amorphous InGaZnO4 of low density (5.53 g/cm³), Ga atom (bonded to 4 O; 3.72 Å from the defect) at interstitial H (charge -1; as a hydroxyl; nearest metals Ga at 2.4 Å, Zn at 2.5 Å, Zn at 2.5 Å, Zn at 2.9 Å and Ga at 3.1 Å) by r2SCAN (remark: not checked against measurements; a learned potential made the glass; it may ionize in a larger cell; metals trap two of the electrons, and in HSE06 such forms are almost never as stable as charge +1; includes a lasting rearrangement of the glass; without the cell's charged background, about 0.2 eV higher per unit of positive charge; with the core hole its sign may differ) => initial-state Ga 1s core-level binding energy shift relative to the Ga average in the defect-free film -0.26 eV, initial-state Ga 1s core-level binding energy shift relative to the same atom in the defect-free structure -0.34 eV